At the DFT (PBEsol) level, a sheet of Mg3Br5Cl (remark: doubtful: the cell and its end members may not have kept one structure) shows an energy of mixing from MgCl2 and MgBr2 as such sheets of 2.380 meV/atom.

According to optB88-vdW, a 2D form of S6 Sn2 Ti1 [C2/m, No. 12] (2L) has an ionization energy of 6.71 eV.

According to LAK, neutral hydrogen in an interstitial position (H_i) in C3 Hf1 Nb1 Ta1 [P3m1, No. 156] (24 atoms per supercell) has a density of states within about 0.4 eV of the Fermi level of 0.238 states/eV per atom.

According to DFT (PBE), a neutral lead vacancy defect (VPb) in Ga1 Pb1 Ta6 [Pm-3, No. 200] (32 atoms per supercell) has a mean outward shift of the defect site's first shell of neighbours of -0.123 Å and a largest shift of a host atom of 0.134 Å.